{"compound": "InGa3Te2Se2", "space_group": "P3m1", "system": "+1% uniaxial strain along [0001]", "method": "r2SCAN+D3(BJ)-ATM", "V/N [A^3/atom]": 29.1}